Calculated properties

[PBE] Ti₂PdPtGeSi (space group Pmm2, #25), 1/1 SL: formation energy from the elements = -0.76 eV atom⁻¹
[PBEsol] FePtB2 (space group Pmc21): formation energy from the elements = -0.18 eV atom⁻¹